Simulation summary

Formula, System, Theory, Remark, Result
HCl adsorbed on Si-terminated PtSi(011) (b < a < c) precovered with 10.1 Si nm⁻², surface cell area 1.58 nm², optB88-vdW//rev-vdW-DF2, the same calculation in rev-vdW-DF2 missed its lab check on clean surfaces, adsorbate binding energy (negative = attractive) -0.37 eV; coverage-induced change in adsorption energy from the clean surface (positive if weaker) -0.09 eV
O₃ on (211)-oriented iridium with a preadsorbed MeCp density of 1.6 × 10¹⁴ cm⁻², surface cell area 1.82 nm², optB88-vdW//rev-vdW-DF2, "the same calculation in rev-vdW-DF2 missed its lab check on clean surfaces; includes a transfer of charge that depends on the cell, and is probably overstated; an adsorbed state may be short-lived; only a state on top of the layer, and a chemisorbed one may have been missed; it may split as it lands", adsorbate binding energy (negative = attractive) -1.01 eV
"CF/cubic TaN(100) adsorption system (bare surface, distorted)", "molecular adsorption, coverage 0.65 nm⁻²", rev-vdW-DF2, "the same calculation in r2SCAN+rVV10 missed its lab check; distant slab atoms move, so it may depend on the cell's size; the thin slab distorts; the surface is metastable, as it has a lower form; at best metastable, as a reacted form is lower in r2SCAN+rVV10", "electronic adsorption energy ΔE_ads, exothermic negative -3.91 eV"
CH₂CHCH₂-precovered Rh(211) (2.8 CH₂CHCH₂ per nm²) with adsorbed O₃, surface cell area 1.07 nm², RPBE//rev-vdW-DF2, the same calculation in rev-vdW-DF2 missed its lab check on clean surfaces; an adsorbed state may be short-lived; it may split as it lands, adsorbate binding energy (negative = attractive) -1.63 eV; coverage-induced change in adsorption energy from the clean surface (positive if weaker) 0.74 eV
"Hf(NEtMe)4 adsorbed on hydroxylated wurtzite ZnO(0001), with 5.6 bridging OH per nm²", "molecular adsorption, coverage 0.69 nm⁻²", ωB97M-V//r2SCAN+rVV10, not checked against measurements; the slab has an unscreened polarization field; a bond of the surface opens, "electronic adsorption energy ΔE_ads, exothermic negative -3.00 eV"
"adsorbed SiH₂I₂ on tetragonal WSi₂(112) (Si termination, 14.5 F/nm² preadsorbed)", surface cell area 1.24 nm², r2SCAN+rVV10//rev-vdW-DF2, the same calculation in rev-vdW-DF2 missed its lab check on clean surfaces; the surface itself rearranges; the layer rearranges into a lower form than its reference; may include a further rebuilding of the surface, adsorbate binding energy (negative = attractive) -0.54 eV; coverage-induced change in adsorption energy from the clean surface (positive if weaker) 0.12 eV
Ru(Me-amd)2(CO)2 adsorbed on Ru/Si-terminated CsCl-type RuSi(110), "Me-amd: N,N'-dimethylacetamidinate", RPBE//rev-vdW-DF2, the same calculation in rev-vdW-DF2 missed its lab check, adsorbate binding energy (negative = attractive) 1.22 eV
MoO₂(C5H7O2)2 on the Mo(321) surface precovered with 5.4 Si per nm², "1.67 nm² cell, acac: acetylacetonate", RPBE//rev-vdW-DF2, the same calculation in rev-vdW-DF2 missed its lab check on clean surfaces, adsorbate binding energy (negative = attractive) -1.24 eV
C₂H₅-precovered Ru(0001) (4.9 C₂H₅ per nm²) with adsorbed O₂, surface cell area 1.02 nm², rev-vdW-DF2, this method missed its lab check on clean surfaces; an adsorbed state may be short-lived; the layer has a lower arrangement that the search missed; the search may have missed a lower arrangement of the layer, adsorbate binding energy (negative = attractive) -1.18 eV
RuCl4 adsorbed on Al-terminated RuAl(100) precovered with 2.8 CH3CH(CH2)CH3 per nm², 1.07 nm² cell, r2SCAN+rVV10//rev-vdW-DF2, "the same calculation in rev-vdW-DF2 missed its lab check on clean surfaces; the layer rearranges into a higher form than its reference, and a lower one may exist; may be bound too weakly, as this method favours another spin", adsorbate binding energy (negative = attractive) -5.80 eV; coverage-induced change in adsorption energy from the clean surface (positive if weaker) 1.25 eV
"SiF₄ adsorbate on the (110) face of fluorinated rutile SnO₂, 4.7 terminal F/nm² and 4.7 bridging F/nm²", "molecular adsorption, coverage 0.78 nm⁻²", ωB97M-V//r2SCAN+rVV10, not checked against measurements; depends on the slab's thickness, "electronic adsorption energy ΔE_ads, exothermic negative -0.36 eV"
O₂ on clean Au(111), "molecular adsorption, coverage 0.86 nm⁻²", rev-vdW-DF2, the same calculation in r2SCAN+rVV10 missed its lab check; the real surface's reconstruction is left out, "electronic adsorption energy ΔE_ads, exothermic negative -0.11 eV"
NiCp(NO) adsorbed on Ni/Si-terminated NiSi(111) precovered with 2.6 N(CH3)2 per nm², surface cell area 1.16 nm², rev-vdW-DF2, "this method missed its lab check on clean surfaces; the layer rearranges into a higher form than its reference, and a lower one may exist; an adsorbed state may be short-lived", adsorbate binding energy (negative = attractive) -2.05 eV; coverage-induced change in adsorption energy from the clean surface (positive if weaker) 0.71 eV
CO adsorbed on silicon-terminated RhSi(011) with the MnP structure (lattice axes b < a < c) and a precoverage of 6.3 Cl per nm², surface cell area 1.58 nm², rev-vdW-DF2, this method missed its lab check on clean surfaces, adsorbate binding energy (negative = attractive) -1.51 eV; coverage-induced change in adsorption energy from the clean surface (positive if weaker) -0.24 eV
"CH₃ on Si-precovered (9.8 nm⁻²), Si-terminated NbSi₂(101̄2)", surface cell area 1.53 nm², r2SCAN+rVV10//rev-vdW-DF2, the same calculation in rev-vdW-DF2 missed its lab check on clean surfaces, adsorbate binding energy (negative = attractive) -2.81 eV; coverage-induced change in adsorption energy from the clean surface (positive if weaker) -0.29 eV
Si₂H₆ adsorbed on Si-terminated IrSi(011) (axes b < a < c) with 8.9 Cl per nm² adsorbed beforehand, surface cell area 1.57 nm², optB88-vdW//rev-vdW-DF2, the same calculation in rev-vdW-DF2 missed its lab check on clean surfaces, adsorbate binding energy (negative = attractive) -0.43 eV